## Co3FeY2(10-10) in P6_3/mmc, film thickness 13.2 Å
r2SCAN meta-GGA results
magnetic moment per atom: 0.98 μB/atom

## majindeite (Mo3Mg2O8)
optB86b-vdW results
remark: doubtful: a label or description may not fit the structure that was computed
theoretical max. energy gap near E_F: 0.863 eV
theoretical E_gap (HOMO-LUMO): 0.863 eV

## AuPtTi in I4mm
r2SCAN meta-GGA results
average DOS within approximately ±0.4 eV of the Fermi level: 0.420 states/eV per atom

## BaPd4Ge4 in I4/m, (001) surface, 9.5 Å film
SCAN+rVV10 results
average DOS within approximately ±0.2 eV of the Fermi level: 0.570 states/eV per atom

## BiNbTi5Zr in Amm2
r2SCAN meta-GGA results
heat of formation: -0.05 eV per atom

## Pt2FeW in I4/mmm
MACE-MPA-0 (machine-learned potential) results
elastic stiffness constant C44: 170.7 GPa
Poisson's ratio (Voigt–Reuss–Hill average): 0.288
longitudinal sound velocity v_l (polycrystalline): 5.124 km/s
transverse sound velocity v_t of the polycrystalline aggregate: 2.797 km/s
elastic Debye temperature θ_D: 379.9 K

## BaPtTeO6 in P312, (11-20) surface, 7.9 Å film
DFT (PBEsol) results
remark: doubtful: the cells may differ in a second way, such as a distortion that only some of them made, so their differences needn't come from the stated change
CBM depth below vacuum: 5.10 eV

## Nb4PbLi11O16 in P2
r2SCAN meta-GGA results
max. atomic spin moment m_s: 0.491 μB

## Ba2HgAsBi in Cmc2_1
mTASK results
average electron effective mass: 0.16 m0

## Al2Ti6C, (111) film, thickness: approx. 14 Å, indexing: ordered cell, substitution: Cd for outermost Al
DFT (PBEsol) results
vacuum work function: 4.39 eV

## Zn3Cu2Rh2 in R-3m
DFT-LDA results
average DOS within approximately ±0.4 eV of the Fermi level: 0.498 states/eV per atom

## Cs6TeSO8F2 in F-43m
SevenNet-l3i5 (machine-learned potential) results
shear modulus (VRH average): 9.82 GPa
Young's modulus (Voigt–Reuss–Hill average): 25.87 GPa
frequency of the highest optical mode at Γ in the computed cell: 1003 cm-1
Poisson's ratio (Voigt–Reuss–Hill average): 0.317
longitudinal sound velocity v_l (polycrystalline): 3.024 km/s
transverse sound velocity v_t of the polycrystalline aggregate: 1.564 km/s